Calculated properties

[HSE06] β-N4Si3, point defect Os_{Si}, charge -1, spin 1/2, about Cs symmetry, nucleus: Si with 4 N at 1.67 to 1.73 Å, 3.15 Å from the atom with the most spin: Voronoi spin population of the atom = 0.007 electrons, l = 0 projected spin population in the atom's PAW sphere = 0.001 electrons, spin-up minus spin-down p occupation in the atom's PAW sphere = 0.003 electrons, integrated d spin density inside the atomic PAW sphere = 0.002 electrons
[r2SCAN] GaN in the flat-layer P6_3/mmc-type hexagonal structure (planarity imposed), with Mg on 16.7% and Zr on 16.7% of cation sites, film constrained in plane to the (0001) net of the wurtzite phase, equibiaxial strain 0%, alloy modeled by one Ga32Mg8Zr8N48 SQS (remark: not checked against measurements): unit-cell edge length a = 3.293 Å, unit-cell dimension along the c axis = 4.938 Å
[PBEsol on rescaled r²SCAN geometries] CoSi2 (No. 225), cleavage through a sheet of Ru on Co sites in the (111) plane, fluorite-type structure, 2.05 Ru per nm² (1 per 4 primitive surface cells), charge-neutral cell, cleaved between atomic planes 1.53 Å apart, Si-terminated on both sides (remark: not checked against measurements): change in relaxed work of separation per Ru atom (bulk-to-surface segregation energy, negative if embrittling) = -0.40 eV, relative change in relaxed W_sep vs. the pure crystal = -3.8 %, ideal work of separation to form two relaxed surfaces = 3.29 J m⁻²
[CCSD(T)//ωB97X-D3(BJ)] Cl⁻ + PtCl(CO)2⁺ ion-pair channel of gas-phase PtCl2(CO)2 under electron impact (remark: not checked against measurements): 0 K thermochemical threshold energy = 8.23 eV
[PBEsol on HSE06 geometries] baddeleyite-type HfO2, point defect Cd_{Hf}, charge -1, spin 1/2, about C1 symmetry, nucleus: Hf with 7 O at 2.04 to 2.25 Å, 2.13 Å from the atom with the most spin (remark: this charge is never the stable one; the isotropic part lacks core polarization): isotropic hyperfine coupling constant of ¹⁷⁷Hf = -14.0 MHz, ¹⁷⁷Hf dipolar HFC A_dip (A∥ = A_iso + 2A_dip) = -0.52 MHz
[r2SCAN] amorphous InGaZnO4 cooled from the melt at 270 K/ps, O atom (bonded to 3 In and 1 Zn; 2.63 Å from the defect) at an O vacancy with one H 3.0 Å away (charge -1; as H on metal; the missing O was bonded to 1 In, 1 Ga and 1 Zn; the metals nearest to the vacant site are Zn at 1.6 Å, In at 2.0 Å, Ga at 2.5 Å, Zn at 3.1 Å and Zn at 3.5 Å) (remark: not checked against measurements; a learned potential made the glass; it may ionize in a larger cell; metals trap two of the electrons, and in HSE06 such forms are almost never as stable as charge +1; includes a lasting rearrangement of the glass; without the cell's charged background, about 0.2 eV higher per unit of positive charge; with the core hole its sign may differ): O 1s BE shift (initial state only) vs. mean O BE of the defect-free film = -0.24 eV, O 1s binding energy shift without final-state effects, relative to the same atom in the absence of the defect = 0.28 eV
[PBEsol on HSE06 geometries] cubic Y2O3 (Ia-3), Si on Y's site, charge +2, spin 1/2, on the Y site with 6 O at a mean 2.28 Å, about C1 symmetry, nucleus: Y with 6 O at 2.19 to 2.43 Å, 2.31 Å from the atom with the most spin: Voronoi spin population of the atom = -0.005 electrons
[RPBE//rev-vdW-DF2] the reaction CH2OH* → CH2* + OH* on Si-terminated HfSi(210) (axes b < c < a) (remark: not checked against measurements): reaction energy with each species adsorbed separately = -1.57 eV
[r²SCAN+rVV10] porous organosilicate glass (SiCOH) with a CH3:Si ratio of 2:3 (Si27C18O45H54 model), reaction Si-O + CH3OH → Si-OCH3 + H-O of one molecule with one Si-O bond, at one 1.63 Å bond picked for a low product, with the attacked Si bonded to 3 O and 1 C, and the leaving O to 2 Si at an angle of 138° to the bond, with the molecule beside it, before it reacts (remark: the glass is a bond-switching model): Bader charge on the attacked Si atom = 3.16 e, leaving O Bader charge = -1.64 e, q_Bader(O of the molecule) = -1.15 e, Bader charge q(H) of the transferred atom = 0.60 e
[ωB97X-D3(BJ)] reactant complex of the gas-phase abstraction Ti(N(CH3)2)2Cl2 + H → Ti(CH3NCH2)(N(CH3)2)Cl2 + H2, spin multiplicity 2: length of the C–H bond that is cleaved in the reaction = 1.10 Å, Mayer bond order for the carbon–hydrogen bond that undergoes cleavage in the reaction = 0.93, interatomic distance for the H-H bond made in the reaction = 3.00 Å, Mayer bond index for the H-H bond formed by the reaction = 0.00
[TASK on r²SCAN geometries] C2/m β-Ga2O3 with 1.67% P substitution on the Ga sublattice (6.3×10²⁰ dopants/cm³), neutral dopants periodically arranged on C_s sites with 4-fold oxygen coordination, undoped lattice constants from r2SCAN, SOC omitted (remark: the same calculation in HSE06 missed its lab check): rigid-band blue shift of the absorption edge of the undoped host at the same electron density = 1.148 eV, optical effective mass for the same electron doping modeled by a rigid Fermi-level shift in the undoped host = 0.467 m_0, unscreened intraband plasma energy ħω_p of the dopant-free host with the Fermi level rigidly shifted to the same electron density = 1.94 eV
[r2SCAN] CTi (No. 225), vacancy-mediated Cd diffusion, C-site species + V_C pair, chemical-potential range cut off by elemental precipitation or spontaneous vacancies, stability against other compounds not imposed (remark: this method missed its lab check; diffusion in real samples may be far faster): E_a for diffusion, equilibrium c_v, Ti-rich = 3.07 eV, E_a for diffusion, equilibrium c_v, C-rich = 3.87 eV
[HSE06] Si4O5N2 on (001) silicon, N atom (bonded to 3 Si at 1.71 to 1.73 Å; 3.4 Å from the defect's centre; 1.9 Å into the amorphous Si4O5N2 from the interface) at an N dangling bond (backed by two Si) with added F (charge 0; 5.0 Å into the amorphous Si4O5N2 from the interface) in a stack (remark: one small model of the interface): IAO partial charge on N in the ground state = -1.16 e
[LC-ωPBE-D3(BJ)/SMD//B3LYP-D4] Ge-Sn bond oxidation in an aqueous medium with HO2⁻ as the oxidant (GeSn represented by a GeF3-SnH3 cluster), explicit solvation by 3 extra waters, 1 molar etchant, oxidation in more than one elementary step (remark: this method missed its lab check; no saddle was found, so a constrained structure stands in for it): Gibbs energy of the Ge–O bond-forming transition state (TS2) at 25 °C measured from the reactants at infinite separation = 33.3 kJ mol⁻¹
[RPBE//r²SCAN+rVV10] bare α-Al2O3(0001), reaction Al* + GaCl3(g) → [1 Ga in Al's place]* + AlCl3(g) at a top Al atom (originally bonded to 3 O), 1.37 nm² cell (remark: not checked against measurements): reaction energy ΔE of the surface conversion = 1.23 eV
[optB88-vdW//rev-vdW-DF2] reaction MoH2(EtCp)2* → MoH2(EtCp)* + (EtCp)* on Mo(110) (remark: the same calculation in rev-vdW-DF2 missed its lab check; an adsorbate's ring lies on the surface, and has nearly left its metal; it probably has a faster way to split): activation energy (E_a) relative to the adsorbed reactant state = 0.28 eV
[r²SCAN on HSE06 geometries] beta-Ga2O3 (C2/m), Ge on Ga's site next to Zn on Ga's site, charge +1, spin 1/2, on the Ga site with 4 O at a mean 1.84 Å and the Ga site with 4 O at a mean 1.84 Å, about C1 symmetry, nucleus: Ge with 4 O at 1.74 to 1.78 Å, part of the defect, 4.73 Å from the atom with the most spin: ⁷³Ge NQCC (eQV_zz/h) = -18.5 MHz, Voronoi spin population of the atom = 0.000 electrons
[transition-state theory on HSE06-D3(BJ)//r²SCAN+rVV10] clean silicon(001)-2×1 with its top two layers of germanium, reaction SiH4(g) → SiH3* + H* (dissociative adsorption) at the two atoms of one dimer (bare Ge and bare Ge), 2.36 nm² supercell (remark: r2SCAN+rVV10 missed its lab check on barriers): lg(k/s⁻¹), adsorbed state → TS, at 800 °C = 8.3, lg(k/s⁻¹), adsorbed state → TS, at 1000 °C = 8.9
[r²SCAN+rVV10 on rescaled rev-vdW-DF2 geometries] outward F diffusion at the mixed Ru/Si-terminated (110) surface of CsCl-type RuSi, the most weakly bound atom of an adsorbed layer of 5.5 F atoms/nm² (4 per cell), with the others left on the surface, from its most stable site 2.15 to 4.3 Å deep to that on the surface (remark: not checked against measurements; a host atom moved far off its site; metastable, as a structure with a displaced host atom lies lower; a lower route may have been missed; the saddle leads to a state with a displaced host atom; the saddle leads to a state with another adatom moved; not the effective barrier, as the route passes a lower minimum that would trap the atom): E_TS − E_IS without zero-point energy = 0.31 eV
[r²SCAN+rVV10] a shorted capacitor of polar (Pca21) ZrO2 (001) between W(110) electrodes, 10 cation planes thick, bcc W strained to fit the film, abrupt single-domain model, polarization counted from cubic fluorite, planes counted from the interface that the polarization points away from (remark: not checked against measurements): mean cation Bader charge q_Bader in cation plane 1 = 2.46 e, mean cation Bader charge q_Bader in cation plane 2 = 2.68 e, mean cation Bader charge q_Bader in cation plane 3 = 2.68 e, mean cation Bader charge q_Bader in cation plane 4 = 2.68 e, mean cation Bader charge q_Bader in cation plane 5 = 2.68 e, mean cation Bader charge q_Bader in cation plane 6 = 2.68 e
[HSE06 on r²SCAN geometries] a-In-Ga-O (cation ratio In:Ga = 1:5), In atom (bonded to 6 O; 2.93 Å from the defect) at interstitial H (charge +1; as a hydroxyl; nearest metals Ga at 2.3 Å, In at 2.6 Å, Ga at 2.7 Å, In at 2.9 Å and In at 2.9 Å) (remark: such values missed their lab check, which had only other elements; a learned potential made the glass): ¹¹⁵In nuclear quadrupole coupling constant (C_Q) = 109 MHz
[HSE06//r²SCAN+rVV10] GaN(0001) at 3 F per 4 top-layer Ga, in which 2.9 N atoms per nm² have each been replaced by 3 F, reaction N(surface) + 3 HF(g) → 3 F(surface) + NH3(g), 1.05 nm² supercell (remark: not checked against measurements; a rebuilt layer, which a real surface needn't reach; the polar slab has an unscreened field): mean reaction energy between zero coverage and this coverage = -2.37 eV, mean energy of reaction for raising the coverage from 1.9 per nm² to this value = -2.87 eV
[RPBE//rev-vdW-DF2] Ir(cyclo[CCH2CH2CHCHCH2CH2CH])(MeCp) adsorbed on Ir(100) (remark: the same calculation in rev-vdW-DF2 missed its lab check; an adsorbate's ring lies on the surface, and has nearly left its metal): formation energy referenced to solid Ir and gas-phase CH4 and H2 = 15.46 eV
[rev-vdW-DF2] bare Al(111) surface, band of the C-C stretch of CH3 bonded to C (mixed with the C-C stretch of C bonded to three C and Ru; the lower in wavenumber of 2 such; one mode per cell) at the reacting site after the step Ru(dmbd)(CO)3 → Ru(dmbd)(CO)2* + CO* (dmbd = 2,3-dimethylbutadiene), 1.1 nm² surface cell (remark: the product may have lower forms): average length of the bonds undergoing the stretching vibration = 1.502 Å
[r²SCAN on r²SCAN+rVV10 geometries] pristine Cu(111), surface Cu atom (bonded to 9 Cu, and to C and Co of the adsorbate; 0.1 Å above the adsorbate-free surface's top heavy atom; one of 2 alike) beside intact adsorbed Co(CO)3(NO), adsorbed at a surface density of 1.14 × 10¹⁴ per cm²: ground-state QTAIM charge of Cu = 0.06 e, q_Bader(Cu) with the core hole (hole charge included) = 0.56 e, peak-to-peak variation of the initial-state copper 2p3/2 shift among like atoms = 0.32 eV
[PBEsol ΔSCF on r²SCAN+rVV10 geometries] amorphous SiO2 with surface densities of 2.1 OSi(CH3)3 and 2.1 OH per nm², O atom (in O3; bonded to O, and to Si of the surface) of reacted O3 (turned into CH3O3 (with CH3 from the slab, on Si)), adsorbed at a surface density of 0.69 × 10¹⁴ per cm² (remark: its lab check passed, but had no case like this; one small patch, and a learned potential made the glass; the surface is metastable, as it has a lower form; other products may be lower): O 1s core-level binding energy (CLBE, from the surface's pre-adsorption vacuum level, aligned to one measured peak) = 537.48 eV, O 1s core-level shift with respect to the substrate line = -0.07 eV
[PBEsol ΔSCF on r²SCAN+rVV10 geometries] clean wz-ZnO(10-10) surface, Cl atom (bonded to 2 Zn of the surface; Cl-surface Zn 2.25 to 2.47 Å) of the adsorbed product of the step TiCl3* → TiCl2* + Cl* (earlier: TiCl4 dissociates at its bond to Cl), adsorbed at a surface density of 0.75 × 10¹⁴ per cm² (remark: not checked against measurements; the product may have lower forms): Cl 2p3/2 binding energy shift relative to Cl bonded to Ti in gas-phase TiCl4 = -1.52 eV
[r²SCAN ΔSCF on r²SCAN+rVV10 geometries] pristine Ta(110), O atom (in C5H12AlO; bonded to C and Al, and to 2 Ta of the surface) of reacted AlMe2(OiPr) (split into C5H12AlO (on Ta) and H (on Ta)), adsorbed at a surface density of 0.81 × 10¹⁴ per cm² (remark: its lab check passed, but had no case like this; other products may be lower): O 1s core-level binding energy relative to E_F (calibrated against one experimental peak) = 532.19 eV
[ωB97M-V/SMD//B3LYP-D4] Si-N bond scission by aqueous H3PO4 in Si(NH2)3-NH2 (a model cluster for Si3N4), plus 2 explicit H2O, etchant conc. 1 M, proceeding associatively (remark: this method missed its lab check): ΔG of the reactant complex vs. separated reactants (25 °C) = -23.4 kJ mol⁻¹, Gibbs free energy of the first transition state (Si-O bond formation and H transfer) relative to the separated reactants at 25 °C = -4.1 kJ mol⁻¹, ΔG(separated reactants → intermediate adduct) at 25 °C = -86.4 kJ mol⁻¹, G(TS2) − G(separated reactants) for the Si–N bond-breaking step at 25 °C = -41.8 kJ mol⁻¹, Gibbs energy ΔG of the post-reactive complex relative to the reactants at infinite separation (25 °C) = -131.5 kJ mol⁻¹
[HSE06 on r²SCAN geometries] a-Ga-Zn-O (cation ratio Ga:Zn = 5:1), O atom (bonded to 1 Ga and 3 Zn; 3.07 Å from the defect) at interstitial H (charge -1; as H on metal; nearest metals Zn at 1.6 Å, Ga at 1.7 Å, Ga at 3.0 Å, Ga at 3.1 Å and Ga at 3.6 Å) (remark: such values missed their lab check; a learned potential made the glass; usually not the lowest form at this charge): ¹⁷O quadrupole coupling constant (C_Q) = -4.16 MHz
[binary-encounter-Bethe (BEB) theory on Hartree-Fock orbitals with an ωB97M-V threshold] gaseous Rh(NH3), name: amminerhodium (remark: not checked against measurements): electron-impact ionisation rate coefficient for Maxwellian electrons at kT = 10 eV = 1.1e-13 m³/s
[LAK on r²SCAN geometries] amorphous In-Ga-Zn oxide (In:Ga:Zn = 1:3:6), Zn atom (bonded to 4 O; 2.34 Å from the defect) at an O vacancy holding one H (charge -1; as H on metal; the missing O was bonded to 1 In, 1 Ga and 2 Zn; nearest metals Zn at 1.9 Å, Zn at 2.0 Å, Ga at 2.0 Å, In at 2.2 Å and Zn at 2.8 Å) (remark: such values missed their lab check; a learned potential made the glass; it may ionize in a larger cell; metals trap two of the electrons, and in HSE06 such forms are almost never as stable as charge +1): ⁶⁷Zn NQCC (C_Q) = 31.7 MHz